DFT results

* Lu1 O4 P1 (#88), (001) surface, 5.5 Å thick film: HSE06 surface energy γ 0.7 J/m2